Crystal & Symmetry & System & Theory & Result \\
\hline
α-AlF$_3$ & R-3c, #167 & Al-site W (W$_\text{Al}$) & DD-RSH-CAM & minimum W–F interatomic distance in charge state -5 2.07 Å; distance of the W atom from the lattice site, charge -5 0.42 Å \\
cubic CaF$_2$ & - & W in an interstitial position (W$_\text{i}$) & DD-RSH-CAM & minimum W–F interatomic distance in charge state +6 1.87 Å; minimum W–F interatomic distance in charge state +4 2.03 Å; minimum W–F interatomic distance in charge state +3 2.10 Å; minimum W–F interatomic distance in charge state +2 2.18 Å; minimum W–F interatomic distance in charge state +1 2.21 Å; minimum W–F interatomic distance in charge state 0 2.22 Å \\